First-principles data

Calculations on interstitial H in α-Al2O3 [R-3c] (charge -1, atom: Al with 1 H at 1.65 Å and 6 O at 1.87 to 2.16 Å, 1.6 Å from the defect) with PBEsol ΔSCF on r²SCAN geometries (remark: such values missed their lab check, which had only other elements) yield a core-level Al 2p binding-energy shift (relative to the perfect crystal) of -0.57 eV. Calculations on Ge_Al in wurtzite AlN (charge +1, atom: Al with 4 N at 1.87 to 1.92 Å, 3.1 Å from the defect) with HSE06 ΔSCF on r²SCAN geometries (remark: such values missed their lab check, which had only other elements) yield a core-level Al 2p binding-energy shift (relative to the perfect crystal) of 0.57 eV.